Computed values

With r²SCAN+rVV10, we obtain for a top Al atom (originally bonded to 3 O) carrying 3 Cl and 1 NH3 (the surface has 3 H on its O atoms) on bare α-Al2O3(0001) (1.37 nm² cell) (remark: a state may be metastable) a net Bader charge on the Al atom of 2.51 e, a total Bader charge of the ligands of -2.50 e, an Al atom outward displacement of 2.00 angstrom, a shortest bond length between the Al atom and the surface of 1.80 angstrom and a N_b(Al–surface), remaining of 1.